Crystal; Space group; Method; Result
tetragonal cesium rubidium indium bromide (CsRbIn2Br8); I-4; r2SCAN+rVV10; "nearest neighbours (In–Br) 2.52 Å; nearest neighbours (Rb–Br) 3.49 Å; nearest neighbours (Cs–Br) 3.57 Å"
tetragonal Y-Sc-Zr compound YSc9Zr2; P4/mmm; DFT-r2SCAN; "nearest neighbours (Sc–Zr) 3.19 Å; nearest neighbours (Sc–Sc) 3.20 Å; nearest neighbours (Y–Sc) 3.34 Å"
orthorhombic sodium platinum oxide (Na2PtO3); Fddd; DFT-r2SCAN; "nearest neighbours (Pt–O) 2.05 Å; nearest neighbours (Na–O) 2.25 Å"
monoclinic Mg-Pd-Au compound MgPd2Au2; C2/m; DFT-r2SCAN; "nearest neighbours (Mg–Pd) 2.81 Å; nearest neighbours (Pd–Au) 2.81 Å; nearest neighbours (Pd–Pd) 2.82 Å; nearest neighbours (Au–Au) 2.83 Å"
monoclinic palladium bismuth telluride (Pd8BiTe2); C2/m; DFT-r2SCAN; "nearest neighbours (Pd–Te) 2.60 Å; nearest neighbours (Pd–Bi) 2.81 Å"
cubic barium scandium neptunium oxide (Ba2ScNpO6); Fm-3m; r2SCAN+U; "nearest neighbours (Sc–O) 2.11 Å; nearest neighbours (Np–O) 2.14 Å; nearest neighbours (Ba–O) 3.00 Å"
rhombohedral La-Ni-Pd-Zn compound LaNiPdZn; R3m; DFT-r2SCAN; "nearest neighbours (Ni–Zn) 2.50 Å; nearest neighbours (Pd–Zn) 2.57 Å; nearest neighbours (La–Ni) 2.92 Å"
tetragonal Cr-Ni-Ir compound CrNi6Ir; I4/mmm; DFT-r2SCAN; "nearest neighbours (Ni–Ni) 2.46 Å; nearest neighbours (Cr–Ir) 2.53 Å"
rhombohedral Mg-Co-Zn compound Mg2CoZn3; R-3m; DFT-r2SCAN; "nearest neighbours (Co–Zn) 2.51 Å; nearest neighbours (Mg–Zn) 2.90 Å"
trigonal TlCdTeBr; P3m1; r2SCAN+rVV10; "nearest neighbours (Cd–Br) 2.68 Å; nearest neighbours (Cd–Te) 2.82 Å; nearest neighbours (Tl–Br) 3.20 Å"
monoclinic Sc4GaPSe2; P2/m; DFT-r2SCAN; "nearest neighbours (Sc–P) 2.64 Å; nearest neighbours (Sc–Ga) 2.67 Å; nearest neighbours (Sc–Se) 2.74 Å"
triclinic nickel cobalt telluride (Ni2Co2Te5); P-1; DFT-r2SCAN; "nearest neighbours (Co–Te) 2.56 Å; nearest neighbours (Ni–Te) 2.58 Å"
monoclinic sodium tripolyphosphate; C2/c; DFT-r2SCAN; "nearest neighbours (P–O) 1.50 Å; nearest neighbours (Na–O) 2.29 Å"
CaCu6Al6; Immm; DFT-r2SCAN; "nearest neighbours (Cu–Cu) 2.50 Å; nearest neighbours (Cu–Al) 2.51 Å; nearest neighbours (Al–Al) 2.61 Å; nearest neighbours (Ca–Al) 2.98 Å"
orthorhombic potassium gold bismuth arsenide (K4Au2BiAs); Amm2; r2SCAN+rVV10; "nearest neighbours (Au–As) 2.50 Å; nearest neighbours (Au–Bi) 2.74 Å; nearest neighbours (K–K) 3.36 Å; nearest neighbours (K–As) 3.41 Å"
trigonal silver magnesium aluminum fluoride (AgMgAlF6); P-31c; DFT-r2SCAN; "nearest neighbours (Al–F) 1.81 Å; nearest neighbours (Mg–F) 1.99 Å; nearest neighbours (Ag–F) 2.47 Å"
orthorhombic Cr-Rh-Ir compound Cr3Rh3Ir2; Immm; DFT-r2SCAN; "nearest neighbours (Cr–Ir) 2.64 Å; nearest neighbours (Cr–Rh) 2.68 Å"
monoclinic sodium neptunium vanadium selenide (Na3Np2VSe6); C2/m; DFT-r2SCAN; "nearest neighbours (V–Se) 2.71 Å; nearest neighbours (Np–Se) 2.88 Å; nearest neighbours (Na–Se) 2.97 Å"
RbKMnO4; Pnma; r2SCAN+U; "nearest neighbours (Mn–O) 1.63 Å; nearest neighbours (K–O) 2.74 Å; nearest neighbours (Rb–O) 2.81 Å"
rhombohedral Y2CS; R3m; DFT-r2SCAN; "nearest neighbours (Y–C) 2.51 Å; nearest neighbours (Y–S) 2.84 Å"
Sc6RuBi2; P-62m; DFT-r2SCAN; "nearest neighbours (Sc–Ru) 2.69 Å; nearest neighbours (Sc–Bi) 3.06 Å"
monoclinic rubidium calcium plutonium sulfide (Rb3CaPu2S6); C2/m; r2SCAN+rVV10; "nearest neighbours (Pu–S) 2.76 Å; nearest neighbours (Ca–S) 2.86 Å; nearest neighbours (Rb–S) 3.27 Å"
orthorhombic Ta-Nb-Fe compound Ta6NbFe5; Immm; DFT-r2SCAN; "nearest neighbours (Ta–Fe) 2.62 Å; nearest neighbours (Ta–Nb) 2.72 Å"
TaMo2Cr; P4mm; DFT-r2SCAN; "nearest neighbours (Mo–Cr) 2.66 Å; nearest neighbours (Ta–Cr) 2.69 Å; nearest neighbours (Mo–Mo) 2.70 Å"
hexagonal Ba-Pd-Pt compound BaPd3Pt2; P6/mmm; DFT-r2SCAN; "nearest neighbours (Pd–Pt) 2.68 Å; nearest neighbours (Ba–Pt) 3.25 Å"
Na2Pb3HfS6; C2/m; DFT-r2SCAN; "nearest neighbours (Hf–S) 2.56 Å; nearest neighbours (Pb–S) 2.84 Å; nearest neighbours (Na–S) 2.86 Å"
monoclinic WO2IBr; Cc; r2SCAN+rVV10; "nearest neighbours (W–O) 1.76 Å; nearest neighbours (W–Br) 2.48 Å; nearest neighbours (W–I) 2.68 Å"
Cd(NH3)2Br2; C2/m; r2SCAN+rVV10; "nearest neighbours (N–H) 1.02 Å; nearest neighbours (Cd–N) 2.26 Å; nearest neighbours (H–Br) 2.62 Å"
CuZn8; I4/mmm; DFT-r2SCAN; "nearest neighbours (Zn–Zn) 2.65 Å; nearest neighbours (Cu–Zn) 2.67 Å"
hexagonal Ca-In-Bi compound CaIn2Bi2; P6_3/mmc; r2SCAN+rVV10; "nearest neighbours (In–In) 2.80 Å; nearest neighbours (In–Bi) 2.95 Å; nearest neighbours (Ca–Bi) 3.28 Å"
cubic rubidium potassium palladium fluoride (Rb4KPd3F12); Im-3m; DFT-r2SCAN; "nearest neighbours (Pd–F) 1.99 Å; nearest neighbours (K–F) 2.39 Å; nearest neighbours (Rb–F) 3.09 Å"
hexagonal Zn-Ga-Sn compound ZnGa4Sn; P6/mmm; DFT-r2SCAN; "nearest neighbours (Ga–Ga) 2.59 Å; nearest neighbours (Zn–Ga) 2.96 Å; nearest neighbours (Ga–Sn) 3.24 Å"